DFT results

* CaHf(BO3)2 (R-3): HSE06 calculated E$_g$ 6.99 eV
* Sr$_5$Ca$_4$MgTe$_{10}$ (R3m): r2SCAN magnetic moment per atom 0.00 μ_B/atom
* Y4Zr3O12 (C2/m), (110) surface: r2SCAN γ$_{surf}$ 1.06 J/m²
* KSiAs (P6$_3$mc): HSE06 calculated E$_g$ 1.25 eV
* Sr$_4$Zr$_3$O$_{10}$ (Pbca): r2SCAN magnetic moment per atom 0.00 μ_B/atom
* YCo4Sn3Sb9 (R3): r2SCAN+rVV10 calculated density 7.91 g/cm3, E$_{hull}$ (compound itself excluded from the hull) 44 meV/atom, cohesion energy 3.74 eV per atom
* Ba$_2$CuO$_3$ (Immm): r2SCANh largest site-resolved magnetic moment 0.56 Bohr magnetons, magnetic polarization J 0.00 T
* AlV$_3$O$_6$F$_2$ (Pmma): r2SCAN+U calculated density 4.33 g/cm3, E$_{hull}$ (compound itself excluded from the hull) 32 meV/atom
* Ta$_6$O (P-1): r2SCAN bulk modulus B$_0$ 227 GPa
* CsRbHfWB₂O₉ (P2₁, No. 4): r2SCAN magnetic moment per atom 0.00 μ_B/atom
* MgB$_2$ (I4$_1$/amd): anisotropic Eliashberg theory in r2SCAN anisotropic Migdal–Eliashberg critical temperature T$_c$ calculated with r²SCAN 0.4 K [expt.: MgB2 (hexagonal, P6/mmm): superconducting temperature = 39 K]
* Na$_2$Si$_2$O$_5$ (P2$_1$/c): r2SCAN bulk modulus B$_0$ 49 GPa